Computed values

| compound | symmetry | system | theory | surface energy [J/m²] | experiment |
|---|---|---|---|---|---|
| PdTiZr | #38 | (213) facet | r2SCAN | 1.81 | - |
| Sn<sub>2</sub>Zn<sub>2</sub>SbAs<sub>3</sub> | #5 | (100) facet | r²SCAN+rVV10 | 0.78 | - |
| Al<sub>3</sub>TaTi<sub>4</sub> | #140 | (100) facet | r2SCAN | 2.12 | - |
| spinel Rh<sub>2</sub>CoO<sub>4</sub> | - | (311) facet | r2SCAN | 1.73 | - |
| Zr<sub>3</sub>Sc<sub>2</sub>N<sub>4</sub> | #12 | (010) facet | r2SCAN | 1.51 | - |
| ReTaSi | #62 | (112) facet | r²SCAN+rVV10 | 2.57 | - |
| RuLaGe<sub>3</sub> | #107 | (112) facet | r2SCAN | 1.21 | - |
| HfMoAl6 | P4/mmm | (112) surface | r2SCAN | 1.58 | - |
| RhNbGe | #62 | (101) facet | r2SCAN | 2.33 | - |
| In<sub>2</sub>Ca<sub>4</sub>N | #141 | (100) facet | r2SCAN | 0.80 | - |
| NiSc<sub>2</sub>Si<sub>3</sub> | #38 | (102) facet, no spin | r2SCAN | 0.08 | - |
| TiO<sub>2</sub>-II | #60 | (021) facet | r²SCAN+rVV10 | 1.37 | TiO2 (rutile, P42/mnm): mean surface energy = 2.2 J/m² (calorimetry) |
| Mn<sub>3</sub>Sr<sub>8</sub>N<sub>8</sub> | #12 | (201) facet | r2SCAN | 0.69 | - |
| Zn2GaPN4 | I-4 | (110) surface | r2SCAN | 2.78 | - |
| Be<sub>2</sub>CuRu | #123 | (110) facet | r2SCAN | 2.80 | - |
| Mg6Ni16Ge7 | Fm-3m | (331) surface, no spin | r2SCAN | 1.68 | - |